We ran LAK on r2SCAN geometries on an In atom (neighbours O at 2.08, 2.10, 2.11 and 2.38 Å; nearest metal Ga at 3.04 Å; 1.92 Å from the defect) at an O vacancy (charge +1; the missing O was bonded to 1 In and 1 Ga; nearest metals Ga at 1.9 Å, In at 1.9 Å, In at 3.2 Å, Zn at 3.5 Å and Zn at 3.9 Å) in low-density a-InGaZnO₄ model with ρ = 4.75 g·cm⁻³ (remark: not checked against measurements; a learned potential made the glass; the isotropic part lacks core polarization; this form is never the stable one in HSE06) and found that its isotropic ¹¹⁵In HFCC is 1442 MHz, its principal hyperfine parameter Aii of ¹¹⁵In (smallest in magnitude) is 1366 MHz, its intermediate-magnitude principal value of the ¹¹⁵In hyperfine tensor is 1370 MHz and its strongest principal hyperfine coupling to the indium-115 nucleus is 1590 MHz.